HSE06@PBE run on monoclinic Ge3HfO8 (space group C2/m) finished: computed electronic band gap = 3.85 eV
PET-MAD-S 1.6 (machine-learned potential) run on rhombohedral lithium hexafluorobismuthate (LiBiF6) (space group R-3) finished: shear modulus (VRH average) = 21.24 GPa, VRH-averaged elastic modulus E = 47.49 GPa, C11 = 45.75 GPa, C12 = -3.62 GPa, C13 = 12.77 GPa, C33 = 59.35 GPa
PBE0@PBE run on rhombohedral Hf8O13 (space group R-3), biaxially strained by +0.8% in the (10-10) plane finished: computed electronic band gap = 2.06 eV
MACE-MPA-0 (machine-learned potential) run on hexagonal Ti3Co3PbSi2 (space group P-62m) finished: shear modulus (VRH average) = 44.29 GPa, VRH-averaged elastic modulus E = 119.6 GPa, C11 = 162.8 GPa, C12 = 92.90 GPa, C13 = 135.2 GPa, C33 = 198.2 GPa